{"formula": "B substituting for the Ge atom at a dangling-bond site (three Ge back bonds) near the HfO2/Ge(001) interface", "case": "interface 2 (lower Ge(001) face in contact with HfO2), 0.6 Å into the Ge", "xc": "DFT (r2SCAN)", "remark": "one site in one model; not checked against measurements", "passivation reaction energy (negative if exothermic) exchanging atoms with α-rhombohedral B and Ge (Fermi level at mid-gap of Ge) [eV]": 1.46}